Computed values

r2SCAN+rVV10 run on rhombohedral NbTlO3 (space group R-3, #148) finished: m* of holes parallel to the (001) plane = 0.62 m0, m*h,∥c = 1.9 m0
r2SCAN+rVV10 run on triclinic C30H24CdN4O8 (space group P-1, #2) finished: EFG tensor eigenvalue Vzz for Cd = -7.73 ×10²¹ V/m², (Vxx − Vyy)/Vzz at the Cd site = 0.73
r2SCAN+rVV10 run on rhombohedral PuCe3Cs3Se8 (space group R-3m, #166) finished: electronic density of states N(EF) with SO coupling = 1.12 per eV per atom
r2SCAN+rVV10 run on hexagonal ordered Cs2.5Na0.5As (space group P6_3/mmc, #194) finished: energy separation ΔE to the next valence band = 0.00 eV
r²SCAN run on LaAgAuAl2 (space group I-4m2) finished: Bader volume averaged over La sites = 23.1 Å³, Bader volume averaged over Ag sites = 24.8 Å³, Bader volume averaged over Au sites = 29.9 Å³, Bader volume averaged over Al sites = 14.2 Å³
r2SCAN+rVV10 run on orthorhombic CeK3P2 (space group Ibam, #72) finished: DOS effective mass md* of the conduction band = 0.69 m0, effective density of states in the conduction band at 300 K = 1.5e+19 cm^-3, spacing of the two lowest conduction bands in the spin channel of the CBM = 0.10 eV, mdh* = 24 m0, effective DOS Nv (T = 300 K) = 2.9e+21 cm^-3, ΔE to next VB (same spin) = 0.73 eV
r²SCAN run on tetragonal NbHf2Ge2 (space group P4/mbm, #127) finished: DOS(EF) = 0.36 per eV per atom
r²SCAN run on monoclinic Au2PdLa2 (space group C2/m, #12) finished: number of 5d electrons per gold atom in filled states = 9.6, occupied Au 5d band center relative to the Fermi level = -4.92 eV